Computed values

At the LDA level, wurtzite GaN co-doped with Li (2.08% of cation sites) and Si (4.17% of cation sites) (stress-free, one quasi-random Ga45Si2LiN48 cell, single domain) (remark: the same calculation in r2SCAN+rVV10 missed its lab check) shows a piezoelectric strain coefficient d33 of 2.8 pm/V, a piezoelectric strain coefficient d31 of -1.5 pm/V, a piezoelectric strain coefficient d15 of -3.4 pm/V and a d33,f piezo coefficient of a clamped thin film (c-axis direction) of 2.07 pm/V.

At the RPBE//rev-vdW-DF2 level, the H-transfer step from adsorbed CH2CNHCH to the Co(0001) surface, CH2CNHCH* → CH2CNHC* + H* shows an energy barrier for the surface reaction from the adsorbed initial state of 0.70 eV.